Simulation summary

Compound & Symmetry & Method & Maximum atomic magnetic moment μ_max [Bohr magnetons] & Magnetization [T] & abs(P(EF)) [%] & FM stabilisation energy against the most favourable competing order [meV per magnetic atom] \\
\hline
YFe & Cmcm & r²SCAN & 2.69 & 0.00 & 0.00 & -66 \\
Co-Al compound Co8Al & I4/mmm, #139 & r²SCAN & 1.84 & 1.61 & 50 & 191 \\